DFT results

Formula; Space group; System; Functional; Remark; ΔE relative to the Pm ordered structure (44% unlike pairs) [meV atom⁻¹]
ordered Ga0.5Al0.5P; Pm; Pm-ordered, unlike-pair fraction 56%; PBE+D3(BJ); doubtful: it includes the strain energy of another functional's geometry; 0.475
Ge4SSe2Te; Cm; -; r²SCAN; doubtful: it includes the strain energy of another functional's geometry; 0.112
Al2SbBi; Pm; -; PET-OMat-S (machine-learned potential); -; -1.085